First-principles data

Q: What does r²SCAN+rVV10 give for Si₂O₃(OH)₂ (space group C2)?
A: The average volume per atom is 11 Å³ per atom.

Task: estimate the PBE result for GeIrS (space group P21/c).
Answer: total magnetic moment per atom 0.0 μB per atom

Q: What does r²SCANh give for MnTi₂O₄ (manganese titanium oxide) (space group I4₁/a)?
A: The band gap calculated with the r2SCANh hybrid functional is 0.96 eV and the difference between the direct and fundamental band gaps (r2SCANh) is 0.14 eV.

Q: What does r²SCAN+rVV10 give for KLiNd2Mo4O16 (space group C2/c)?
A: The compression modulus is 57 GPa.